Computed values

Within rev-vdW-DF2, CH3CHI on Mo(110) with preadsorbed ethylbenzene (1.7 molecules/nm²) (1.75 nm² cell, PhEt: ethylbenzene) (remark: an adsorbed state may be short-lived; the search may have missed a lower arrangement of the layer) is found to have a nearest surface Mo distance from adsorbate I of 2.80 Å, a max. C-H bond length (adsorbate) of 1.11 Å, an adsorbate C–C bond length of 1.51 Å and an adsorbate C–I bond length of 2.24 Å.